Formula & Space group & Case & Method & Remark & Result \\
\hline
an extra Re atom in amorphous NbN & - & relaxed from the largest voids, mean over sites & DFT (r2SCAN) & a learned potential made the glass & net atomic charge of Re from Bader analysis, saddle point of the easiest hop 0.53 e; Bader volume of Re at the transition state of the easiest hop 17.2 Å^3; magnetic moment of Re at the saddle point of the jump with the lowest migration barrier 0 μB; shortest interatomic distance to Re at the saddle point of the minimum-barrier jump 2.00 Å \\
Os & P6₃/mmc & point defect Re_Os & DFT (r2SCAN) & - & Re Bader charge 0.50 e; magnetic moment on the Re atom 0 μB; relaxation volume 0.5 Å^3; closest Re-Os contact 2.67 Å \\
Re adatom on a free-standing InSe monolayer containing a single top-layer Se vacancy & - & landing site when arriving from above & r2SCAN+rVV10 & - & net Bader charge of Re 0.19 e; Hirshfeld-partitioned spin magnetization on Re 1.95 μB; N↑ − N↓ 3 μB; shortest rhenium–selenium distance 2.37 Å; shortest rhenium–indium distance 2.63 Å \\
one Re adatom on unsupported graphene with a divacancy whose 4 edge carbons are replaced in alternation by N and O & - & at its landing site & r2SCAN+rVV10 & - & net Bader charge of Re 1.51 e; Hirshfeld-partitioned spin magnetization on Re 2.28 μB; N↑ − N↓ 3 μB; shortest rhenium–oxygen distance 1.94 Å; shortest rhenium–carbon distance 2.00 Å; shortest rhenium–nitrogen distance 2.06 Å \\
MoN & Pnma & Reᵢ migration, cell edges ordered b < c < a & DFT (r2SCAN) & - & Bader charge on Re in the most stable configuration 0.79 e; magnetic moment of Re in the lowest-energy state 0 μB; relaxation volume in the lowest-energy state 23.2 Å^3; nearest rhenium-nitrogen separation in the lowest-energy state 1.90 Å; nearest rhenium-molybdenum separation in the lowest-energy state 2.47 Å \\
one Re atom on free-standing monolayer 1T-ZrS2 with two S vacancies, one in each face and as close as they can be & - & where it lands & r2SCAN+rVV10 & - & net Bader charge of Re -0.26 e; Hirshfeld-partitioned spin magnetization on Re 0.08 μB; N↑ − N↓ 1 μB; shortest rhenium–sulfur distance 2.46 Å; shortest rhenium–zirconium distance 2.52 Å \\
Al₂Pt & Fm3̄m & point defect Re_Al & DFT (r2SCAN) & - & Re Bader charge 0.21 e; magnetic moment on the Re atom 0 μB; relaxation volume 0.3 Å^3; closest Re-Pt contact 2.55 Å; closest Re-Al contact 2.94 Å \\